Simulation summary

| Crystal | Space group | System | Method | Remark | Energy of formation [eV] |
|---|---|---|---|---|---|
| Zr4Co7Ge6 | Im-3m | neutral Co vacancy (6-fold site), 34-atom cell, from the pure elements | DFT-PBEsol | - | 2.21 |
| GaAl2N2P | P3m1 | neutral N vacancy (next to 1 Al and 3 Ga), 24-atom cell, from the pure elements | DFT-r2SCAN | - | 3.13 |
| Nb3 Ru1 | No. 223 | neutral point defect C_i, 32-atom supercell, Ru-rich conditions | DFT-HSE06 | doubtful: it includes the strain energy of another functional's geometry | 0.86 |
| WMoPtAl9 | P312 | neutral Al vacancy (site 3 of 4), 36-atom cell, from the pure elements | DFT-HSE06 | doubtful: it includes the strain energy of another functional's geometry | 1.81 |
| Pd3 Pt1 Se8 | No. 12 | neutral point defect Se_Pd (site 2 of 2), 36-atom supercell, referenced to the pure elements | DFT (LDA) | doubtful: it includes the strain energy of another functional's geometry | 1.09 |
| ordered Hf0.5Ti0.5GeO4 | No. 8 | neutral point defect Ge_i, 36-atom supercell, referenced to the pure elements | DFT-r2SCAN | - | 4.15 |
| Mg1 O6 Sn3 Zn2 | No. 25 | neutral point defect Sn_i, 24-atom supercell, referenced to the pure elements | rev-vdW-DF2 | - | 2.56 |
| Au2 Mg1 Sc3 | No. 123 | neutral point defect V_Sc (13-fold site), 54-atom supercell, referenced to the pure elements | rMS-RPBEl | doubtful: it includes the strain energy of another functional's geometry | 1.24 |
| O4 Pt1 Ru1 | No. 109 | neutral point defect V_Pt, 24-atom supercell, referenced to the pure elements | DFT-PBEsol | - | 2.45 |
| Cu1 P1 Pt1 S2 | No. 36 | neutral point defect Cu_Pt, 30-atom supercell, referenced to the pure elements | optPBE-vdW | doubtful: it includes the strain energy of another functional's geometry | 1.90 |
| LiMnSb | P4/nmm | neutral Li-on-Mn antisite, 24-atom cell, from the pure elements | r²SCAN+rVV10 | - | -0.13 |
| ordered Y3Sc0.5Ga0.5N4 | No. 166 | neutral point defect V_N (site 4 of 4), 48-atom supercell, referenced to the pure elements | mBEEF | doubtful: it includes the strain energy of another functional's geometry | 3.78 |